Computed values

Crystal & System & Theory & Kinetic energy of the GeF along the normal (at 155.4 fs) [eV] & Kinetic energy of the GeF along the normal (at 191.36 fs) [eV] \\
\hline
clean Ge(100)-p(2×2) buckled-dimer surface after addition of 6.3 F atoms per nm² & recoil ejection of GeF from the surface, kick along the outward normal to the group GeF as a whole, which has 3 Ge-Ge bonds to the surface and whose Ge lies 1.64 Å below the highest atom, 1.28 nm² cell at 0 K, one trajectory after a recoil of 6.209 eV & r2SCAN molecular dynamics & 1.05 & 0.87 \\